| crystal | symmetry | system | theory | result |
|---|---|---|---|---|
| Ag2SSe2Sn | Cmc21 | - | r2SCAN+rVV10 with HSE06 band edges | p-type limit of EF − EV -0.06 eV |
| hexagonal BN | - | Mg(i) migration, doubly positive | r²SCAN | migration barrier in the (0 0 1) plane 0.84 eV |
| α-quartz O2Si | P3221 | S on the O site adjacent to a vacancy on the O sublattice | HSE06 | defect magnetic moment μ in the q = 0 state 0 μB; defect magnetic moment μ in the q = -1 state 1 μB |
| O3PdSr | C2221 | (110) surface plane, terminated by Sr over O | r²SCAN | E − E_VBM of occupied surface states 0.18 eV; direction-averaged surface stress (tensile positive) 0.0 N/m |
| As3Ge2Mg2P | C2 | (30-1) surface plane, terminated by As3Ge2Mg2P over As3Ge2Mg2P | r²SCAN | lowest empty surface level below the bottom of the conduction band 0.56 eV; direction-averaged surface stress (tensile positive) 0.6 N/m |
| BaxSr1−xO (x = 0.492) | Fm-3m | disordered solid solution | HSE06 | theoretical electronic band gap Eg with SOC included 3.80 eV |
| TaVO5 | P4/n | (101) surface, ending in O over half a plane of O and O, from the bulk band edges | HSE06 | EA 6.25 eV |
| CaO2Zn | Pna21 | vacancy on the Ca sublattice | r2SCAN with HSE06 band edges | number of unpaired electrons in the +3 charge state 1; number of unpaired electrons in the +1 charge state 1; number of unpaired electrons in the 0 charge state 0.00; number of unpaired electrons in the -1 charge state 1; number of unpaired electrons in the -2 charge state 0.00 |